We ran PET-MAD-S 1.6 (machine-learned potential) on CdKCl2Br in #123 (remark: without LO-TO splitting) and found that its highest phonon wavenumber at q = 0 (without LO–TO splitting) is 256 cm-1.